Simulation summary

| Compound | Symmetry | System | Method | Result |
|---|---|---|---|---|
| cadmium selenide (CdSe) | #186 | WZ, (0001)[1-100] shear loading, other σ_ij = 0 | DFT (PBEsol) | shear force per unit deformed area at 21% shear strain 2.07 GPa; shear force per unit deformed area at 24.5% shear strain 2.13 GPa; shear force per unit deformed area at 28% shear strain 2.09 GPa; shear force per unit deformed area at 31.5% shear strain 1.94 GPa |
| ZnS | P63mc | wurtzite structure, in shear on (0001) along [1-100], other stresses relaxed | r2SCAN meta-GGA | shear force per unit deformed area at 1.4% shear strain 0.41 GPa; shear force per unit deformed area at 3.5% shear strain 1.03 GPa; shear force per unit deformed area at 7% shear strain 2.03 GPa; shear force per unit deformed area at 10.5% shear strain 2.97 GPa; shear force per unit deformed area at 14% shear strain 3.82 GPa; shear force per unit deformed area at 17.5% shear strain 4.54 GPa |
| zirconium oxide (ZrO2) | #14 | shear along [001] on (110) with the remaining stresses relaxed, baddeleyite cell with a < b < c and β = 99° | RPBE | shear force per unit deformed area at 12.2% shear strain 5.05 GPa; shear force per unit deformed area at 14% shear strain 4.20 GPa |
| magnesium fluoride (MgF2) | #136 | rutile structure, shear on the (010) plane in the [001] direction, remaining stresses relaxed to zero | r2SCAN meta-GGA | shear force per unit deformed area at 1.4% shear strain 0.82 GPa; shear force per unit deformed area at 3.5% shear strain 2.04 GPa; shear force per unit deformed area at 7% shear strain 4.03 GPa; shear force per unit deformed area at 10.5% shear strain 5.92 GPa; shear force per unit deformed area at 14% shear strain 7.69 GPa; shear force per unit deformed area at 17.5% shear strain 9.29 GPa |